According to PBE, a neutral Ti monovacancy (site 1 of 2) in Ti$_{3}$GeO$_{8}$ (space group P2/m) (48-atom simulation cell) (remark: doubtful: the moment doesn't fit the electron count, so bands are partly filled on this k-mesh) has a calculated widest DOS gap near the Fermi level E$_{F}$ of 1.938 eV and a calculated E$_{gap}$ (HOMO-LUMO) of 0.000 eV.